According to r²SCAN, monoclinic Ga2Al5N7 (#12) (remark: doubtful) has a directionally averaged hole effective mass (harmonic mean) of 0.766 m₀.
At the PET-OMat-S (machine-learned potential) level, the (010) orthorhombic LaYCo2 surface (#38) (8.0-Å-thick slab) shows a surface energy per unit area of 0.94 J m⁻².
According to PBEsol, Cu replacing Mn in tetragonal MnFeAl4 (#123) (1 out of 4) has a density of states within about 0.4 eV of the Fermi energy of 0.491 states/eV per atom, a spin polarization around the Fermi energy of -30.64 %, a net μ_spin per cell of 2.444 Bohr magnetons and a highest spin magnetic moment among all atomic sites of 0.971 Bohr magnetons.
According to PBEsol, orthorhombic ZnHgS2 (#26) has an average volume per atom of 22.1 Å³/atom.
According to SOGGA, neutral Ti on the Mo site in cubic TiMoMn4 (#216) (24-site supercell) has a density of states within about 0.4 eV of the Fermi energy of 1.429 states/eV per atom.
According to r²SCAN+rVV10, monoclinic TaCoTe2 (#14) has a density of states within about 0.4 eV of the Fermi energy of 0.637 states/eV per atom.
At the r²SCAN level, Se replacing B in tetragonal Sc2TiRh5B2 (#127) (1 out of 8) shows a unit-cell parameter a of 9.256 Å, a c-axis lattice parameter of 3.208 Å, a mean distance between the dopant and its 6 nearest neighbours of 2.434 Å and a change in cell volume per atom of 2.641 %.
According to TASK, the (110) cubic TaRuCoZn surface (#216) (16.9-Å-thick slab) has a density of states within about 0.2 eV of the Fermi energy of 0.389 states/eV per atom.
At the PBEsol level, the (100) monoclinic In3Al2P4As surface (#5) (9.1-Å-thick slab) shows an E_vac − E_CBM of 3.96 eV.
At the PBEsol level, Y replacing W in alpha-WP2 (1 out of 12) shows a density of states within about 0.4 eV of the Fermi energy of 0.324 states/eV per atom.
According to LDA, Ca2ZrPt3Ge4 (P-4m2) (remark: doubtful: it includes the strain energy of another functional's geometry) has an E_f of -0.81 eV/atom.
At the r²SCAN level, cubic TiVCrMn (#216) shows a unit-cell parameter a of 5.856 Å, a crystallographic density Dx of 6.804 g/cm3, an average nearest-neighbor distance of 2.536 Å and a shortest interatomic contact of 2.536 Å.
At the HSE12 level, the (110) tetragonal Hf5Se4 surface (#87) (21.9-Å-thick slab) shows a calculated band gap Eg of 0.00 eV.
At the PBEsol level, a (010) thin film of LaPTe (~8 Å thick, indexed on the ordered crystal's axes, outermost Te replaced by S) shows an average nearest-neighbor distance of 2.596 Å, a thickness between the outermost atoms of 6.319 Å and a distance from a substituent to the closest unsubstituted atom of the slab of 2.751 Å.
According to PBEsol+DMFT, the (11-20) surface of TiCoAl2 (R-3m) (4.1 Å film) has a calculated band gap Eg of 0.00 eV.
According to PBEsol, monoclinic FeAs4 (#12) has an average volume per atom of 17.8 Å³/atom.